formula; functional; result
C in +1.2% strained Si(001) in the presence of Bi (Δμ = −0.2 eV); r²SCAN; "surface energy γ 0.669 J m-2; potential at the clearing threshold -1.02 eV; absolute chemical potential offset from the nearest phase boundary 0.63 eV"
Sb in −1.5% strained Ge(001) in the presence of H (Δμ = −0.365 eV); r2SCAN; "surface energy γ 0.788 J m-2; potential at the clearing threshold -0.633 eV; absolute chemical potential offset from the nearest phase boundary 0.27 eV; segregation energy (E_segr) -1.77 eV"